First-principles data

* ordered Sn0.5GeSi1.5N4 [C2], Ga on the Si site (GaSi) (site 2 of 2), 1/6 substitution: PBE+D3(BJ) net spin moment of the cell 1 μB, largest spin moment on one atom 0.194 μB
* ordered Mg0.5Zn0.5O [Pmc21], neutral missing O atom (VO) (site 1 of 2), pure-element reservoirs, 32-atom supercell: DFT-PBEsol formation energy 4.78 eV
* N4Na2PSb [I-4]: PET-MAD-S 1.6 (machine-learned potential) transverse speed of sound in a polycrystal 3.607 km/s, elastic Debye temperature 506.8 K
* GaAl2As2P [Cm], (010) surface, 10.0 Å film: PET-MAD-S 1.6+D3(BJ) (machine-learned potential) surface energy 1.00 J/m2